formula, symmetry, theory, remark, magnetization M [μ_B/atom]
In2Ca3O6, #26, r2SCAN+U, -, 0.00
löllingite (FeAs2), -, r2SCAN meta-GGA, -, 0.00
TlHgLi2, #123, r2SCAN+rVV10, -, 0.00
Sr3As2O8, #166, r2SCAN+rVV10, -, 0.00
In3Zr5Mg, #193, r2SCAN meta-GGA, -, 0.00
Rb2GeSe3, #12, HSE06 hybrid DFT, -, 0.00
CoYSb2, #129, r2SCAN meta-GGA, -, 0.00
cristobalite-type PON, #24, HSE06 hybrid DFT, -, 0.00
Hg3In4S, R-3m, r2SCAN+rVV10, -, 0.00
NbTi5C5, #12, r2SCAN+rVV10, -, 0.00
CuAg2AsO4, #1, HSE06 hybrid DFT, -, 0.00
Ti3Ca2O8, #12, r2SCANh, -, 0.00
ScFeSi, Pnma, r2SCAN meta-GGA, -, 0.00
hexagonal antiperovskite Ba3LiN, -, r2SCAN meta-GGA, the magnetic order is undecided, 0.12
PtIrO4, Cmmm, r2SCAN meta-GGA, the magnetic order is undecided, 0.00
CrZn3O6, #2, r2SCAN+rVV10, -, 0.00
ZnCr2Te4, Fd-3m, r2SCAN meta-GGA, -, 0.86
ordered TiGe1.5Si0.5, #20, r2SCAN meta-GGA, -, 0.00
YIn5, Cmmm, r2SCAN meta-GGA, -, 0.00
OsSr3O7, #127, r2SCAN meta-GGA, -, 0.00
Zn2SrO3, #31, r2SCAN meta-GGA, -, 0.00
GdNiSi3, Cmmm, r2SCAN+rVV10, -, 0.00
Ru2SiB2, #139, r2SCAN meta-GGA, -, 0.00
ZnAlSbTe, Pmn21, r2SCAN+rVV10, -, 0.00